First-principles data

Compound & Case & Theory & Remark & Result \\
\hline
amorphous multicomponent oxide with In, Ga and Zn cations in a mole ratio of 1:2:1 & In atom (bonded to 5 O; 3.64 Å from the defect) at an O vacancy (charge +2; the missing O was bonded to 2 In and 1 Ga; nearest metals Ga at 2.4 Å, In at 2.4 Å, In at 2.4 Å, Zn at 3.0 Å and In at 3.6 Å) & r²SCAN & not checked against measurements; a learned potential made the glass; without the cell's charged background, about 0.2 eV higher per unit of positive charge; with the core hole its sign may differ & In 1s XPS binding energy shift (initial-state approximation) referenced to the mean of all In sites in the defect-free film -0.05 eV; initial-state In 1s core-level shift (CLS) from the same atom's binding energy in the pristine structure 0.11 eV \\
layer of F adatoms on the Al-terminated (100) surface of NiAl & surface cell area 1.0 nm² & rev-vdW-DF2 & not checked against measurements; may be far too high, as forms that rebuild the surface were set aside & integral formation energy per adsorbate at 20.1 nm⁻², referred to gaseous F$_{2}$ -4.32 eV \\
Zn-substituted GaAlAs$_{2}$ (P-4m2, 12.5% of the Al sublattice, dopant concentration 1.4×10²¹ cm⁻³) & ordered alloy, periodic dopants in charge state q = 0, undoped lattice parameters from r2SCAN, w/o SOC & HSE06 on r2SCAN geometries & not checked against measurements & VBM shift upon doping, with host-core alignment 0.167 eV; VBM spectral weight 95 %; VBM weight on Zn 3.1 %; doping-induced conduction band edge shift (aligned at the host cores) 0.065 eV; unfolded weight at the conduction band edge E$_{c}$ 99 %; atom-projected weight of Zn at the conduction band edge E$_{C}$ 0.6 % \\
adsorbed CO$_{2}$ on Al-terminated Ni$_{2}$Al$_{3}$(10$\bar{1}$1) & - & detailed balance with unit sticking on optB88-vdW//rev-vdW-DF2 & the same calculation in rev-vdW-DF2 missed its lab check on binding energies & base-10 logarithm of the desorption rate constant in s⁻¹ at 200 °C -4.4; base-10 logarithm of the desorption rate constant in s⁻¹ at 300 °C -0.7; base-10 logarithm of the desorption rate constant in s⁻¹ at 400 °C 1.8 \\